Computed values

Calculations on Ga diffusion along the coincidence interface of Cu(111) with N-terminated TiN(111) (matched at 4:3 surface cells, rotated by 30°, TiN strained by -2.4% and -2.4%) with DFT-PBEsol (remark: the same calculation in r2SCAN missed its lab check; an idealized interface) yield an energy of substitutional Ga above the most favourable Ga configuration there of 0.00 eV and an energy of the Ga_Cu–V_Cu pair relative to the most stable Ga state there of 0.31 eV.